Compound	Symmetry	Functional	Result
TaRu3Ga2	P4/mmm	HISS	bulk modulus K 258 GPa
BaHgAsH	P4/nmm	r2SCAN	formation energy per atom -0.60 eV atom⁻¹